{"formula": "MoCo2Pt", "case": "thin (100)-oriented layer, approx. thickness 7 Å, Rh instead of the outermost Co", "xc": "DFT-LDA", "remark": "doubtful", "vacuum work function [eV]": 5.07}
{"formula": "Ir6Al2B", "sg": "#225", "case": "(111) slab, 13.6-Å-thick slab", "xc": "r2SCAN meta-GGA", "vacuum work function [eV]": 5.37}